r²SCAN run on La2NiRuO6 (space group P21/c), (10-1) surface, ending in 2 O over O, from the bulk band edges finished: electron affinity χ = 4.0 eV